{"formula": "zinc-blende GeSi", "sg": "F-43m", "case": "interstitial H, ordered model, charge +1, no free-carrier scattering, 1e20 defects/cm³", "xc": "PBEsol (partly with r²SCAN force constants) + T-matrix and Boltzmann transport", "remark": "the same calculation in r2SCAN missed its lab check on dopants that give free carriers; the real, disordered material conducts heat much less well; rough, as an atom is too loosely held to be harmonic", "lattice contribution to the thermal conductivity at 200 K [W/m·K]": 98.5, "lattice contribution to the thermal conductivity at 400 K [W/m·K]": 51.3, "lattice contribution to the thermal conductivity at 600 K [W/m·K]": 35.3}
{"formula": "zinc-blende gallium monoarsenide", "sg": "No. 216", "case": "Cl dopant on an As site (Cl_As), charge +2, no free-carrier scattering, 1e20 defects/cm³", "xc": "HSE06 (partly with r²SCAN force constants) + T-matrix and Boltzmann transport", "remark": "the same calculation in r2SCAN missed its lab check on dopants that give free carriers; the defect's scattering is probably a little low; rough, as a distortion around the defect is nearly unstable", "lattice contribution to the thermal conductivity at 200 K [W/m·K]": 25.4, "lattice contribution to the thermal conductivity at 400 K [W/m·K]": 15.9, "lattice contribution to the thermal conductivity at 600 K [W/m·K]": 11.7}
{"formula": "c-boron monophosphide", "case": "C dopant on a B site (C_B), charge +1, no free-carrier scattering, 1e20 defects/cm³", "xc": "PBEsol (partly with r²SCAN force constants) + T-matrix and Boltzmann transport", "remark": "the same calculation in r2SCAN missed its lab check on dopants that give free carriers", "lattice contribution to the thermal conductivity at 200 K [W/m·K]": 879, "lattice contribution to the thermal conductivity at 400 K [W/m·K]": 314, "lattice contribution to the thermal conductivity at 600 K [W/m·K]": 190}
{"formula": "wurtzite gallium mononitride", "case": "Cu interstitial (Cu_i), charge +1, no free-carrier scattering, 1e20 defects/cm³, averaged over directions", "xc": "HSE06 (partly with r²SCAN force constants) + T-matrix and Boltzmann transport", "remark": "the same calculation in r2SCAN missed its lab check on dopants that give free carriers; the defect's scattering is probably a little low", "lattice contribution to the thermal conductivity at 200 K [W/m·K]": 167, "lattice contribution to the thermal conductivity at 400 K [W/m·K]": 87.0, "lattice contribution to the thermal conductivity at 600 K [W/m·K]": 62.1}